Simulation summary

formula & space group & theory & GH [GPa] & Hill-averaged Young's modulus [GPa] & highest Gamma-point phonon wavenumber of the calculated cell [cm^-1] & ΔE_mix vs. Cm Sn6Si5C and Cm Ge6Si5C [meV atom⁻¹] & Poisson's ratio νH in the Hill approximation & Vickers hardness HV from an empirical formula [GPa] \\
\hline
Sn5GeSi5C & Cm & PET-OMat-S (machine-learned potential) & 34.20 & 86.24 & 489.5 & 22.24 & 0.261 & 5.165 \\